First-principles data

Q: What does HSE06 give for substitutional aluminum on the platinum site (next to 6 Se) in a sheet of ordered PtS0.5Se1.5 (1 in every 12 substituted) (remark: doubtful: it includes the strain energy of another functional's geometry)?
A: The substitution energy is -0.22 eV.